Q: What does r2SCAN+rVV10 give for orthorhombic CsC8P [Pnma]?
A: The volume is 14.9 Å³ per atom.

Task: estimate the r2SCAN result for monoclinic Be2(BF4)F3 [C2].
Answer: density 2.14 g/cm³, energy above competing phases 6 meV/atom and cohesive energy 5.29 eV/atom